Simulation summary

Q: What does r2SCAN with HSE06 band edges give for interstitial Cu in ZrO2 (P42/nmc) (in the growth that favours it most, with chemical potentials relative to the elements of 0 eV for Cu) (remark: a lower state may be missing; not checked against measurements)?
A: The defect formation energy at the valence band maximum (q = +3) is -3.68 eV, the defect formation energy at the valence band maximum (q = +2) is -2.23 eV, the defect formation energy at the valence band maximum (q = +1) is 0.00 eV, the defect formation energy at the valence band maximum (q = -1) is 10.04 eV and the defect formation energy at mid-gap is 2.85 eV.